{"formula": "InI", "sg": "Cmcm, No. 63", "experimental value": "density = 5.31 g/cm³ (orthorhombic, 298 K)", "xc": "r²SCAN+rVV10", "shear modulus [GPa]": 10.9, "Young's modulus [GPa]": 27.3, "Poisson ratio": 0.26, "density [g/cm³]": 5.58, "hydrostatic bulk modulus [GPa]": 18.8, "universal anisotropy index": 1.4}
{"formula": "Al₄NiMgO₈", "sg": "R3m, No. 160", "xc": "r²SCAN+U", "shear modulus [GPa]": 109, "Young's modulus [GPa]": 278, "Poisson ratio": 0.28, "density [g/cm³]": 4.03, "hydrostatic bulk modulus [GPa]": 208, "universal anisotropy index": 0.68}